Calculated properties

NbFe4Zn in F-43m was studied in r²SCAN, where its Drude plasma energy ħΩ_p equals 2.95 eV, its square root of the mean-square Fermi velocity equals 3.32 ×10⁵ m/s, its product of electrical resistivity ρ and carrier mean free path λ equals 21.3 ×10⁻¹⁶ Ω m² and its spin polarization P of the electric current equals 44 %.
Sr2Ir3PtSb4 in P-4m2 was studied in r²SCAN, where its Drude plasma energy ħΩ_p equals 4.05 eV, its square root of the mean-square Fermi velocity equals 5.39 ×10⁵ m/s, its product of electrical resistivity ρ and carrier mean free path λ equals 16.9 ×10⁻¹⁶ Ω m², its smallest principal plasma frequency equals 2.31 eV, its ωp,max equals 4.68 eV and its ρλ product along the best axis equals 12.3 ×10⁻¹⁶ Ω m².
Within r²SCAN, Ba2Pt6SiB in R-3m is found to have a Drude plasma energy ħΩ_p of 2.71 eV, a square root of the mean-square Fermi velocity of 4.23 ×10⁵ m/s, a product of electrical resistivity ρ and carrier mean free path λ of 29.5 ×10⁻¹⁶ Ω m², a smallest principal plasma frequency of 1.23 eV, an ωp,max of 3.21 eV and a ρλ product along the best axis of 21.0 ×10⁻¹⁶ Ω m².
Within r²SCAN, Au4Al2Sn in R-3m is found to have a Drude plasma energy ħΩ_p of 5.88 eV, a square root of the mean-square Fermi velocity of 10.0 ×10⁵ m/s, a product of electrical resistivity ρ and carrier mean free path λ of 14.7 ×10⁻¹⁶ Ω m², a smallest principal plasma frequency of 4.25 eV, an ωp,max of 6.55 eV and a ρλ product along the best axis of 12.0 ×10⁻¹⁶ Ω m².
Within r²SCAN, La3Zn2Al9 in Immm is found to have a Drude plasma energy ħΩ_p of 3.59 eV, a square root of the mean-square Fermi velocity of 6.05 ×10⁵ m/s, a product of electrical resistivity ρ and carrier mean free path λ of 25.3 ×10⁻¹⁶ Ω m², a smallest principal plasma frequency of 3.40 eV, an ωp,max of 3.88 eV and a ρλ product along the best axis of 23.3 ×10⁻¹⁶ Ω m².
BaCaLa2Se4 in P2/m was studied in r²SCAN+rVV10, where its Drude plasma energy ħΩ_p equals 3.58 eV, its square root of the mean-square Fermi velocity equals 5.64 ×10⁵ m/s, its product of electrical resistivity ρ and carrier mean free path λ equals 22.8 ×10⁻¹⁶ Ω m², its smallest principal plasma frequency equals 3.34 eV, its ωp,max equals 3.74 eV and its ρλ product along the best axis equals 21.6 ×10⁻¹⁶ Ω m².
CaNi4In2 in I4/mcm was studied in r²SCAN, where its Drude plasma energy ħΩ_p equals 3.29 eV, its square root of the mean-square Fermi velocity equals 3.07 ×10⁵ m/s, its product of electrical resistivity ρ and carrier mean free path λ equals 15.1 ×10⁻¹⁶ Ω m², its smallest principal plasma frequency equals 2.68 eV, its ωp,max equals 4.25 eV and its ρλ product along the best axis equals 8.80 ×10⁻¹⁶ Ω m².
Sc6IrCu5 in Cmmm was studied in r²SCAN, where its Drude plasma energy ħΩ_p equals 4.24 eV, its square root of the mean-square Fermi velocity equals 4.13 ×10⁵ m/s, its product of electrical resistivity ρ and carrier mean free path λ equals 12.1 ×10⁻¹⁶ Ω m², its smallest principal plasma frequency equals 3.80 eV, its ωp,max equals 4.77 eV and its ρλ product along the best axis equals 10.1 ×10⁻¹⁶ Ω m².